With r2SCAN, we obtain for Zr5AlSb3 [P6_3/mcm, hexagonal] (DFT-r2SCAN optimised crystal structure) a mean Fermi velocity of 3.37 ×10⁵ m/s.
With r2SCAN, we obtain for LaAg2 [Imma, orthorhombic] (crystal structure from r²SCAN, cell edges a, b, c in order of increasing length) a mean Fermi velocity of 4.59 ×10⁵ m/s.